| Crystal | System | Theory | Remark | ¹¹⁵In quadrupolar coupling constant C_Q [MHz] |
|---|---|---|---|---|
| amorphous InGaZnO<sub>4</sub> with a low mass density of 5.53 g cm⁻³ | In atom (bonded to 6 O; 2.89 Å from the defect) at an O vacancy holding one H (charge +1; as H on metal; the missing O was bonded to 2 In, 1 Ga and 1 Zn; nearest metals Ga at 1.7 Å, Zn at 2.0 Å, In at 2.6 Å, In at 2.9 Å and Ga at 3.2 Å) | LAK on r²SCAN geometries | such values missed their lab check, which had only other elements; a learned potential made the glass; the sign means little, as η is near 1 | 187 |